{"compound": "LiZnPO4", "space_group": "I-4", "system": "(100) surface, 11.8 Å film", "method": "HSE06 hybrid DFT", "valence band maximum below the vacuum level [eV]": 8.85}
{"compound": "Y4AlCl5", "space_group": "C2/m", "system": "(010) surface, 7.5 Å film", "method": "r2SCAN+D3(BJ)-ATM", "valence band maximum below the vacuum level [eV]": 2.87}